Simulation summary

At the r2SCAN meta-GGA level, Lu3Ir3Ga8 (space group Immm, no. 71) shows a volume of 17 A^3/atom.

At the HSE06 hybrid DFT level, HgIF (space group P21/m, no. 11) shows a calculated band gap of 1.7 eV.

According to r2SCAN meta-GGA, Ca3Cu2Ge4 (space group C2/m, no. 12) has an interband ε_2 at 3 eV of 12 and an interband ε_2 at 5 eV of 6.5.

At the r2SCAN+rVV10 shifted to the HSE06 gap level, Sn3TeSeS (space group P21/m, no. 11) shows an index of refraction at 589 nm along a principal axis tilted 43° from a of 4.64, a principal index of refraction at λ = 589 nm with vibration direction 26° from c of 4.94 and a refractive index n along [010] at λ = 589 nm of 5.86.

At the r2SCAN meta-GGA level, HfZn2Ga5 (space group C2/m) shows a DOS(E_F) (with SOC) of 0.30 per eV per atom.

At the r2SCAN meta-GGA level, Mg3Pd12In (space group P4/mmm, no. 123) (remark: metallic, and in good metals electrons carry most of the heat) shows a B/G ratio of 3.52, a speed of sound (longitudinal) of 4.54 km s⁻¹, a transverse sound velocity of 2.06 km s⁻¹, an average speed of sound of 2.32 km s⁻¹, a T_D of 278 K and a minimal lattice thermal conductivity (k_min) of 0.78 W/mK.

At the r2SCAN+rVV10 level, CsErSiS4 (space group P212121, no. 19) shows a C11 of 61.9 GPa, a C12 of 16.7 GPa, a C13 of 10.8 GPa, a C22 of 79.2 GPa, a C23 of 11.6 GPa and a C33 of 52.3 GPa.

According to r2SCAN meta-GGA, CaMg2FeH8 (space group P-3m1, no. 164) has a hole eff. mass (ab plane) of 11 m0 and a m*_h,∥c of 6.7 m0.

At the r2SCAN+rVV10 shifted to the HSE06 gap level, Na2BaCeBr8 (space group P2/m) shows a calculated onset–gap separation (E_onset − E_gap) of 0.32 eV, a direct optical absorption onset E_onset at 10 μm⁻¹ of 2.72 eV, a direct contribution to the absorption coefficient at 589 nm of 1.5 per μm and an ideal solar conversion efficiency of a 0.5 micron thick PV cell without phonon-assisted absorption of 21.7 %.

At the r2SCAN meta-GGA level, Cr2Rh3Pt3 (space group Pmmm) shows a DOS(E_F) (with SOC) of 1.05 per eV per atom and an atomisation energy per atom including spin-orbit effects of 5.03 eV atom⁻¹.

According to r2SCAN+rVV10, Ba2Ca2Bi2S (space group I4/mmm, no. 139) has a Ba 5p electron count per atom (filled states) of 6.0, a barium 5p band centre (filled states only, valence band top at zero) of -13.77 eV, a Bi 6s electron count per atom (filled states) of 1.8, a bismuth 6s band centre (filled states only, valence band top at zero) of -9.61 eV, a Bi 6p electron count per atom (filled states) of 4.9 and a bismuth 6p band centre (filled states only, valence band top at zero) of -1.08 eV.

According to r2SCAN meta-GGA, ScZr2Ti (space group Pmmn, no. 59) has an average atomic basin volume of scandium from Bader analysis of 16.7 Å3, an average atomic basin volume of zirconium from Bader analysis of 27.5 Å3 and an average atomic basin volume of titanium from Bader analysis of 16.8 Å3.